{"formula": "α-cristobalite SiO2(101) with a single-silanol density of 4.9 nm⁻²", "case": "band of the bend of OH bonded to Si (mixed with the Si-O stretch of OH bonded to Si; motion of the slab's own bonds; one mode per cell) at the reacting site before the step O-H* + InMe3 → O-InMe2* + CH4, 1.6 nm² cell", "xc": "rev-vdW-DF2", "remark": "not checked against measurements", "surface-normal component of the infrared intensity per cell [km/mol]": 11}